First-principles data

When the (0001) surface plane of Ni₂ZrSb in P6₃/mmc, #194 (top layer a half layer of Ni, then Sb) is calculated with DFT-r2SCAN, the work function is 4.45 eV.

When the (110) surface plane of inverse perovskite La₃InO (top layer LaInO, then 2 La) is calculated with r2SCAN+rVV10, the work function is 2.76 eV.

We ran DFT-r2SCAN on the (103) surface plane of BiOSe in I4/mmm, #139 (top layer a half layer of Bi, then OSe) and found that its work function is 5.13 eV.

When the (100) surface of ScCo3C in Pm-3m (ending in Co2C over ScCo) is calculated with DFT-r2SCAN, the work function is 4.78 eV.

When the (100) surface plane of MgCu₂ in Fd-3m, #227 (top layer a half layer of Mg, then 2 Cu) is calculated with DFT-r2SCAN, the work function is 3.92 eV.

When the (01-15) surface of Ti4CN3 in R-3m (ending in half a plane of Ti over N, Ti and C) is calculated with DFT-r2SCAN, the work function is 2.93 eV.

We ran DFT-r2SCAN on the (001) surface plane of PtSn4-type IrSn₄ (top layer 2 Sn, then Ir) and found that its work function is 4.32 eV.

We ran DFT-r2SCAN on the (10-12) surface plane of SmCuSn in P6₃mc, #186 (top layer a half layer of Cu, then Sn) and found that its work function is 3.95 eV.